Computed values

* Mg2Rh3Si (space group Cmmm): LDA N(E) within ~0.4 eV of E_F 0.251 states/eV per atom
* TiCoPdGa (space group I-4m2, tetragonal), neutral vacant Ti site (Va_{Ti}), 32-atom cell, μ_i = μ_i(pure element): GGA-PBEsol formation energy E_f 2.54 eV